When AuTeI (001) (P21/c) (14.3 Å film) is calculated with GGA-PBE, the E_vac − E_VBM is 5.61 eV.